Within HSE06, a Sc-for-Ba substitution in Ba2LaRuO6 (R-3) (1 out of 6) (remark: not the ground state) is found to have a theoretical HOMO-LUMO gap of 0.108 eV, a cell spin magnetic moment of 8 μ_B and a maximum local spin moment of 1.843 μ_B.
N substituting for O (site 8 of 8) in Al2TaNbO8 (Cm) (12.5% N) was studied in r2SCAN, where its theoretical HOMO-LUMO gap equals 1.343 eV.